## BaY(PO4)2 in C2/m
HSE06 hybrid DFT results
electronic part of the relative permittivity (εel): 3.52
index of refraction: 1.88
birefringence δ: 0.734
reflectance in the transparent region below the gap: 0.093
electronic polarizability αe: 20.8 Å³ per formula unit

## tetragonal Cu2YKO4 in P4/mmm, no. 123, for T = 300 K
r2SCAN meta-GGA results
a-axis lattice thermal conductivity of a single 100 nm grain: 8.4 W m⁻¹ K⁻¹
lattice thermal conductivity along the b axis within a single 100 nm grain: 8.4 W m⁻¹ K⁻¹
phonon thermal conductivity in the c direction inside one 100 nm grain: 1.7 W m⁻¹ K⁻¹